r²SCAN gives YPd$_{4}$Au$_{2}$ (space group No. 139) a states at Fermi level with spin-orbit coupling of 0.35 per eV per atom.

r²SCAN predicts that BaMgPt2Ga2 (space group P-3m1) has a permittivity at 633 nm (ε1) of -2.5 and a permittivity at 633 nm (ε2) of 11.

r²SCAN gives BaMg$_{2}$Ga$_{3}$ (space group No. 63) a reflectance (450 nm) of 63 %, a reflectance (550 nm) of 61 %, a reflectance (633 nm) of 59 % and a reflectance (650 nm) of 59 %.

r²SCAN gives Sr$_{3}$MgPtO$_{6}$ (space group No. 167) a nearest neighbours (Pt–O) of 2.03 Å, a nearest neighbours (Mg–O) of 2.16 Å and a nearest neighbours (Sr–O) of 2.47 Å.